Computed values

1. monoclinic CoTeCl in C2/m: r2SCAN+rVV10 (remark: doubtful) hole mass (harmonic mean over directions) 2.583 m_e
2. chalcopyrite-type zinc silicon phosphide, biaxially strained by +1.6% in the (001) plane: hybrid DFT (HSE06) theoretical smallest direct gap 1.835 eV, hole mass (harmonic mean over directions) 0.286 m_e, energy relative to the unstrained cell 4.242 meV/atom, mean in-plane stress, positive in tension 2.181 GPa; vs experiment: unstrained ZnSiP2 (I-42d): smallest direct gap = 3.03 eV (80 K, thermoreflection), hole mass = 0.4 m_e